Simulation summary

tetragonal F₂OTl₄ (I4̄2m) was studied in vdW-DF-cx, where its crystal density equals 8.31 g/cm³ and its energy above the convex hull of competing phases equals 52 meV per atom.
gamma′-Co₃Ta was studied in PBE, where its crystal density equals 12.36 g/cm³, its energy above the convex hull of competing phases equals 7 meV per atom, its cohesive energy E_c equals 6.04 eV atom⁻¹ and its N(E_F) equals 0.83 per eV per atom. In the lab, it shows a density of 12.25 g/cm³ (α, Cu3Au type, X-ray density, metastable phase, X-ray diffraction).
Within HSE06, LuAgTe2 (P2/m) is found to have a computed minimum direct band gap of 1.69 eV.
Within PBE, the rock salt BiLa (100) surface is found to have a γ_surf of 0.45 J/m2.
Within PBEsol ΔSCF, orthorhombic Br₂Sr (Pnma) is found to have a ΔE_Stokes(Ce³⁺) of 0.51 eV.
Within PBEsol, the silicon face of cubic (3C) SiC(111) strained by −0.5% with hydrogen on two thirds of the sites and OH on the rest is found to have a ΔE_graft of -0.259 eV per site.
Within r²SCAN, tetragonal BaMgPd (P4/nmm) is found to have a computed energy band gap of 0.00 eV.
Within VASP (mBJ), GaIn₃As₃Sb with −2% applied strain is found to have a log10(direct Auger coefficient C_n) of -26.80 cm⁶/s, a log10(direct Auger coefficient C_p) of -26.66 cm⁶/s and a lower of the Γ–X and Γ–L valley separations of 0.462 eV.
Within r²SCAN, the orthorhombic Ac₂B₄Rh₅ (011) surface (Fmmm) is found to have a γ_surf of 1.50 J/m2.
Within PBEsol, orthorhombic Al₆Sr (Cmmm) is found to have a crystal density of 2.91 g/cm³ and a N(E_F) of 0.45 per eV per atom.
the Os₃Pt/Os(0001) system under conditions of 300 °C and 100 Pa was studied in our DFT code (PBE), where its minimum exchange energy with the second layer equals 1.25 eV, its O + H reaction barrier equals 1.62 eV, its OH + H reaction barrier equals 0.72 eV and its log10 of the surface cleaning time in seconds equals 2.10.
Within r2SCAN+rVV10, Pd4Pb5 (R3m) is found to have a net magnetic moment μ of 0.00 Bohr magnetons per atom.